Calculated properties

compound; space group; method; result
SnCu3P7; #11; r2SCAN meta-GGA; "volumetric mass density 4.50 g cm⁻³; ΔE vs. competing phases 18 meV per atom; atomization energy per atom 3.67 eV per atom"
CdAg4Ba; #65; DFT (PBEsol); "volumetric mass density 8.41 g cm⁻³; ΔE vs. competing phases 1 meV per atom; total density of states (TDOS) at EF 0.49 per eV per atom"
In2AgLa3Se8; #26; r2SCAN meta-GGA; "volumetric mass density 6.22 g cm⁻³; ΔE vs. competing phases 63 meV per atom; atomization energy per atom 4.31 eV per atom"
Sn2GeTeSe2; #62; r²SCAN+rVV10; "volumetric mass density 5.93 g cm⁻³; atomization energy per atom 3.46 eV per atom"
MgCd2ZnO4; Imma; r2SCAN meta-GGA; "volumetric mass density 6.98 g cm⁻³; ΔE vs. competing phases 77 meV per atom; atomization energy per atom 3.79 eV per atom"
MgV2B6; P6/mmm; r2SCAN meta-GGA; "volumetric mass density 4.23 g cm⁻³; ΔE vs. competing phases 27 meV per atom; atomization energy per atom 5.91 eV per atom; total density of states (TDOS) at EF 0.36 per eV per atom"
KSbSeS; #1; r²SCAN+rVV10; "volumetric mass density 3.78 g cm⁻³; atomization energy per atom 3.20 eV per atom"
Mo3LiN4; #7; r2SCAN meta-GGA; "volumetric mass density 7.51 g cm⁻³; ΔE vs. competing phases 25 meV per atom; atomization energy per atom 5.41 eV per atom"
HfZrOs2; Amm2; r2SCAN meta-GGA; "volumetric mass density 15.06 g cm⁻³; ΔE vs. competing phases 429 meV per atom; atomization energy per atom 7.34 eV per atom; total density of states (TDOS) at EF 0.75 per eV per atom"
Ir2Sr3O8; #190; r2SCAN meta-GGA; "volumetric mass density 6.99 g cm⁻³; ΔE vs. competing phases 11 meV per atom; atomization energy per atom 5.24 eV per atom"
GaPt; #191; r2SCAN meta-GGA; "volumetric mass density 12.49 g cm⁻³; ΔE vs. competing phases 104 meV per atom; atomization energy per atom 4.85 eV per atom; total density of states (TDOS) at EF 0.24 per eV per atom"
Mo4TiN3; #11; r2SCAN meta-GGA; "volumetric mass density 8.60 g cm⁻³; total density of states (TDOS) at EF 0.47 per eV per atom"
Zr4O5N2; #108; r2SCAN meta-GGA; "volumetric mass density 5.97 g cm⁻³; ΔE vs. competing phases 1 meV per atom; atomization energy per atom 7.36 eV per atom"
Zn4Pt; #8; r2SCAN meta-GGA; "volumetric mass density 10.41 g cm⁻³; ΔE vs. competing phases 15 meV per atom; atomization energy per atom 2.65 eV per atom; total density of states (TDOS) at EF 0.20 per eV per atom"
Lu2BaO4; #63; r2SCAN meta-GGA; "volumetric mass density 8.72 g cm⁻³; ΔE vs. competing phases 45 meV per atom; atomization energy per atom 6.68 eV per atom"
ZnSb2; #61; r2SCAN meta-GGA; "volumetric mass density 5.51 g cm⁻³; ΔE vs. competing phases -47 meV per atom; atomization energy per atom 2.28 eV per atom"